Within DFT (LDA), TaMnPd6 (#123) (external pressure of 10 GPa) is found to have an electronic DOS in a window of about ±0.2 eV centered on the Fermi energy of 0.301 states/eV per atom, a spin polarization near the Fermi level of 36.86 % and a maximum local spin moment of 3.821 μ_B.